Sn$_{2}$ZrPbO$_{6}$ in Fm$\bar{3}$m
functional: DFT (PBE)
electron effective mass m*: 0.26 m_e

Zn2SeTe in P3m1
functional: DFT (PBE)
electron effective mass m*: 0.08 m_e